When Cs2MnFeS4 (Imm2) ((001) plane strained biaxially by -1%) is calculated with DFT (PBE) (remark: not the ground state), the a is 7.131 Å, the length of lattice vector b is 12.03 Å, the unit cell dimension c is 5.459 Å, the mass density is 3.580 g/cm3, the mean distance to the closest neighbouring atom is 2.502 Å and the shortest Fe–X distance (X in the first shell) is 2.211 Å.
When ZrAgZnC2 (I-4m2) (1.5 GPa) is calculated with MACE-MPA-0 (machine-learned potential), the minimum optical phonon frequency ω_min at the Γ point (imaginary modes negative) is 50.24 cm⁻¹.
We ran DFT (PBEsol) on W3MoO12 (P4) ((100) plane strained biaxially by -1%) and found that its energy relative to the unstrained structure is 1.572 meV per atom and its average in-plane stress (tensile positive) is -1.904 GPa.
When GaAl3Sb4 (R3m) (+0.75% biaxial strain in the (0001) plane) is calculated with DFT (PBE), the relative change in the (0001) interplanar spacing is -0.367 %.
We ran optB88-vdW on δ-MoN (P63mc) and found that its mean density of states in a window of roughly ±0.4 eV centred on EF is 0.399 states/eV per atom.
We ran DFT (PBEsol) on BaSrPb2O6 (Fm-3m) and found that its mass density is 7.877 g/cm3, its mean distance to the closest neighbouring atom is 2.308 Å, its a is 8.527 Å and its ⟨dNN⟩ (Pb site, 6-fold coordination) is 2.132 Å.
When TaInS2 (P-6m2) is calculated with PW91, the mean atomic volume is 22 Å^3/atom.
When CaSe2 (I4/mmm) is calculated with rVV10 (remark: without LO-TO splitting), the highest Γ-point phonon frequency is 235 cm⁻¹.
When Al4NPAs2 (Pmm2) is calculated with PBE+D3(BJ), the formation energy from the elements is 0.1 eV/atom.
We ran PBEsol+D3(BJ) on tetragonal KNbO3 and found that its calculated VBM–CBM gap is 1.6 eV.
We ran PBEsol+U on Pb2TiSnO6 (P4/mmm) and found that its calculated minimum direct band gap is 2.221 eV.
We ran PET-MAD-S 1.6 (machine-learned potential) on TaNb4P5 (P-6m2) ((0001) plane strained biaxially by -1%) and found that its mean atomic volume is 16 Å^3/atom.